With PBEsol, we obtain for Ir substituting for Pt in Pt [Fm-3m] (1 in 27) a ΔE_sub of 0.31 eV. With AM05, we obtain for Sb substituting for Te in CsRbHgTe [F-43m] (1 in 8) (remark: doubtful: it includes the strain energy of another functional's geometry) a ΔE_sub of 2.33 eV. Calculations on Y replacing Nb in niobium carbide (Nb2C) [P-3m1, No. 164] (1 in every 18 substituted) with r2SCAN yield a ΔE_sub of 1.56 eV. Calculations on O substituting for N in Mo3Ni2N [P4132] (1 in 4) with r2SCAN yield a ΔE_sub of -0.85 eV. With r²SCAN+D4, we obtain for Cd replacing Al (site 3 of 4) in GaAl2N2As [P3m1, No. 156] (1 in every 16 substituted) (remark: doubtful) a ΔE_sub of 1.89 eV. Calculations on S replacing O (site 1 of 4) in magnesium tungsten oxide (MgW2O6) [Pmn2_1, No. 31] (1 in every 24 substituted) with r2SCAN yield a ΔE_sub of 3.67 eV. Calculations on Se replacing As (site 1 of 2) in In2Al2PAs3 [Amm2, No. 38] (1 in every 12 substituted) with HSE06 (remark: doubtful: it includes the strain energy of another functional's geometry) yield a ΔE_sub of 0.68 eV. Calculations on Ge replacing As (next to 4 In) in In3AlP3As [R3m, No. 160] (1 in every 6 substituted) with PET-MAD-S 1.6+D3(BJ) (machine-learned potential) yield a ΔE_sub of 1.47 eV. With SG4, we obtain for Sn replacing Zn in Sc2ZnAl3 intermetallic [P6_3/mmc, No. 194] (1 in every 6 substituted) (remark: doubtful: it includes the strain energy of another functional's geometry) a ΔE_sub of 0.06 eV. With HSE06, we obtain for Si replacing Sb in InAlPSb [Pmc2_1, No. 26] (1 in every 8 substituted) (remark: doubtful) a ΔE_sub of 1.22 eV. With r²SCAN+rVV10, we obtain for Ag substituting for Pt in Fe3Pt [R-3m] (1 in 8) a ΔE_sub of 1.79 eV. With MACE-MPA-0 (machine-learned potential), we obtain for Fe substituting for Al (next to 6 Al, 3 Co, 4 Rh and 1 Ru) in RuRh2Co2Al5 [Cm] (1 in 15) a ΔE_sub of 1.70 eV.